Computed values

We ran ωB97X-D3(BJ) on gaseous NiS (name: nickel monosulfide) and found that its Ni-S distance is 1.987 Å.